Calculated properties

According to r²SCAN+rVV10, the reaction C2H5* + H* → C2H6(g) (recombinative desorption) at two neighbouring top atoms (N-C2H5 and N-H) on GaN(000-1) surface with spectator H adatoms away from the reaction site (θ(H) = 3/4, in-plane cell area 1.05 nm²) (remark: its electronic state is in doubt) has an E_ZPE(TS) − E_ZPE(initial state) of -0.29 eV.
According to PBE0-D3(BJ)//ωB97X-D3(BJ), the gas-phase addition RuO4 + HF → RuO3(OH)F (remark: not checked against measurements; a species has a lower, rearranged form) has an enthalpy of reaction at 298 K of 87.1 kJ mol⁻¹.